- Ba2La2O5 [P2_1/c, No. 14], +1.5% biaxial strain in the (001) plane, other dimensions held: GGA-PBEsol (remark: doubtful) hole mass (harmonic mean over directions) 3.934 m_e
- W3Se2Te4 [P3m1, No. 156], -0.8% uniaxial strain along [1-100]: LDA hole mass (harmonic mean over directions) 0.656 m_e
- ordered NbCoSi0.5Ge0.5 [P-4m2, No. 115], -2.4% uniaxial strain along [001]: r²SCAN hole mass (harmonic mean over directions) 0.579 m_e, energy relative to the unstrained cell 8.198 meV/atom, uniaxial stress, positive in tension -7.455 GPa
- Cs2KYBr6 [Fm-3m, No. 225], +1.2% biaxial strain in the (001) plane: GGA-PBEsol (remark: doubtful) hole mass (harmonic mean over directions) 1.724 m_e
- Zn3STe2 [P3m1, No. 156]: AK13 hole mass (harmonic mean over directions) 0.420 m_e
- La2STeH2 [P-3m1, No. 164], +1% uniaxial strain along [1-100]: MVS hole mass (harmonic mean over directions) 0.759 m_e
- Au2CdGeS4 [Pmn2_1, No. 31], +0.8% biaxial strain in the (100) plane: r²SCAN (remark: doubtful) hole mass (harmonic mean over directions) 0.747 m_e
- AgTaO3 [C2/m], at 6 GPa: GGA-PBEsol hole mass (harmonic mean over directions) 1.441 m_e
- AgPS3 [Immm]: GGA-PBEsol (remark: doubtful: it relaxed to a cell whose proportions differ from the given one's by over 8%) hole mass (harmonic mean over directions) 1.059 m_e, median energy of the optical transitions 5.433 eV
- silver dicyanamide [Pnma, No. 62], -1.2% biaxial strain in the (100) plane: GGA-PBEsol (remark: doubtful) hole mass (harmonic mean over directions) 1.181 m_e
- Ga2Al3NP4 [R3m, No. 160]: LDA (remark: doubtful: the gap is so narrow that the bands may be inverted) hole mass (harmonic mean over directions) 0.255 m_e
- Pb3Sc4O9 [R3, No. 146]: GGA-PBEsol hole mass (harmonic mean over directions) 1.240 m_e
- C7H10O5 [P1, No. 1]: rVV10 (remark: doubtful) hole mass (harmonic mean over directions) 5.200 m_e
- Pb3SnMgTe5 [R3m, No. 160], -2% uniaxial strain along [11-20]: r²SCAN hole mass (harmonic mean over directions) 0.147 m_e, energy relative to the unstrained cell 2.058 meV/atom, uniaxial stress, positive in tension -0.981 GPa
- ordered In0.25Sc0.25Al0.5N [I-4m2, No. 119], on the lattice of YScAl2N4: r²SCAN hole mass (harmonic mean over directions) 0.407 m_e
- lithium tetracyanoborate [P-43m, No. 215]: HSE (remark: doubtful) hole mass (harmonic mean over directions) 3.435 m_e
- Tl4O5Te [I4/m, No. 87]: MS1 hole mass (harmonic mean over directions) 0.826 m_e
- ordered Mg0.4Hg0.6Se0.8Te0.2 [Imm2, No. 44]: r²SCAN (remark: doubtful: the gap is so narrow that the bands may be inverted) hole mass (harmonic mean over directions) 0.142 m_e
- SnAsS3 [C2/m, No. 12]: LDA (VWN) hole mass (harmonic mean over directions) 0.652 m_e
- C2P2Te3 [Pnma, No. 62]: rVV10 (remark: doubtful: the gap is so narrow that the bands may be inverted) hole mass (harmonic mean over directions) 0.838 m_e
- ordered NaSbSe0.5S1.5 [C2/m, No. 12]: GGA-PBEsol (remark: doubtful) hole mass (harmonic mean over directions) 0.908 m_e
- C4Cl6Ge2O4Ru [P2_1/c, No. 14], at 4 GPa: r2SCAN+rVV10 (remark: doubtful) hole mass (harmonic mean over directions) 3.096 m_e
- CdPb4SSe4 [I4/m, No. 87], on the lattice of MgPb4SSe4: r²SCAN hole mass (harmonic mean over directions) 0.254 m_e
- LiAg2Cl3 [Cmcm, No. 63]: GGA-PBEsol (remark: doubtful: it relaxed to a cell whose proportions differ from the given one's by over 8%) hole mass (harmonic mean over directions) 0.645 m_e, shear modulus (Hill average) 7.94 GPa, Young's modulus (Hill average) 22.57 GPa, highest zone-centre vibration of the computed cell 255.9 cm⁻¹, median energy of the optical transitions 7.541 eV, energy relative to the I4/mmm order -3.766 meV/atom
- Mg2La3AlO8 [Amm2, No. 38]: r²SCAN (remark: doubtful) hole mass (harmonic mean over directions) 2.086 m_e
- Mg2Pb3Se3S2 [Imm2], -0.75% uniaxial strain along [100]: r²SCAN hole mass (harmonic mean over directions) 0.305 m_e, energy relative to the unstrained cell 0.360 meV/atom, uniaxial stress, positive in tension -0.595 GPa
- ordered Hf0.8Zr0.2S2 [C2/m, No. 12], +3% shear strain between [010] and [001]: LDA hole mass (harmonic mean over directions) 0.738 m_e
- Pb4GeSTe4 [I4mm, No. 107]: r²SCAN hole mass (harmonic mean over directions) 0.143 m_e
- HfZrSeO5 [Pm, No. 6], -1.5% uniaxial strain along [010]: HSE06+D3 (remark: doubtful) hole mass (harmonic mean over directions) 0.590 m_e
- CH7In3O [P-1]: r2SCAN+D3(BJ) hole mass (harmonic mean over directions) 1.178 m_e
- Ba2BiTaO6 [Pmm2, No. 25], -3% uniaxial strain along [010], other dimensions held: GGA-PBEsol (remark: doubtful) hole mass (harmonic mean over directions) 1.079 m_e
- Zn6SnSSe6 [R3m]: r²SCAN hole mass (harmonic mean over directions) 2.140 m_e